DFT results

When MgAgAs-type LuNiSb is calculated with GGA-PBEsol, the modulus of rigidity (Hill average) is 67.74 GPa, the Hill-averaged Young's modulus is 167.9 GPa, the elastic constant C11 is 212.2 GPa, the elastic constant C12 is 55.06 GPa, the elastic constant C44 is 61.33 GPa and the Poisson's ratio (Voigt–Reuss–Hill average) is 0.239.